When a neutral Si-on-C antisite in RbLaSiC4N8 (I-4) (30-atom cell, from the pure elements) is calculated with PET-OMat-S (machine-learned potential), the formation enthalpy is 0.91 eV.